First-principles data

[PET-OMAD-S (machine-learned potential)] LaCoGa₆ (P4/mmm, No. 123), Ge atom occupying a Ga lattice site (GeGa) (next to 2 Co and 3 Ga), site fraction 1/24: energy of substitution = 0.0 eV
[DFT (PBEsol)] MgCd₂ZnTe₄ (R3m, No. 160), P atom occupying a Te lattice site (PTe) (next to 1 Cd and 3 Zn), site fraction 1/16: energy of substitution = 1.5 eV
[optB86b-vdW] elpasolite Rb₂NaCuF₆, Au atom occupying a Cu lattice site (AuCu), site fraction 1/4 (remark: doubtful: it includes the strain energy of another functional's geometry): energy of substitution = 2.5 eV
[DFT-LDA] Ti₃Co₂Pd₂As₄ (Pm, No. 6), Au atom occupying a Pd lattice site (AuPd) (10-fold site), site fraction 1/6 (remark: doubtful: it includes the strain energy of another functional's geometry): energy of substitution = 1.0 eV
[r2SCAN meta-GGA] TaTiMo₂Al₁₂ (Fmmm, No. 69), Ga atom occupying an Al lattice site (GaAl) (next to 8 Al and 4 Mo), site fraction 1/24: energy of substitution = 0.3 eV
[r2SCAN meta-GGA] W₂SSe₂Te (P3m1, No. 156), Br atom occupying a Se lattice site (BrSe) (site 2 of 2), site fraction 1/8 (remark: doubtful: it includes the strain energy of another functional's geometry): energy of substitution = 1.6 eV
[r2SCAN meta-GGA] TiNb₂Cu (P4mm, No. 99), Mo atom occupying a Ti lattice site (MoTi), site fraction 1/8: energy of substitution = 0.3 eV
[DFT (PBEsol)] Sn3S5Se, P substituting for S (site 2 of 2) in a sheet, 1 in 20: energy of substitution = 2.4 eV
[AM05] Fe₂Al₃Si (Fd3̄m, No. 227), Co atom occupying a Si lattice site (CoSi), site fraction 1/4 (remark: doubtful: it includes the strain energy of another functional's geometry): energy of substitution = 1.9 eV
[GAM] NbMo₃S₂Se₆ (P6̄m2, No. 187), Te atom occupying a Se lattice site (TeSe) (site 3 of 3), site fraction 1/18 (remark: doubtful: it includes the strain energy of another functional's geometry): energy of substitution = 0.5 eV
[r2SCAN meta-GGA] Ta₂VSi₂ (P4/mbm, No. 127), Cr atom occupying a vanadium lattice site (Cr_V), site fraction 1/6 (remark: doubtful: the cells may be in different spin or electronic states, so their differences needn't come from the stated change): energy of substitution = 0.5 eV
[r2SCAN meta-GGA] Cs₂Na₃LiAs₂ (Pm, No. 6), K atom occupying a Na lattice site (KNa) (next to 3 As, 1 Li and 2 Na), site fraction 1/12: energy of substitution = 0.3 eV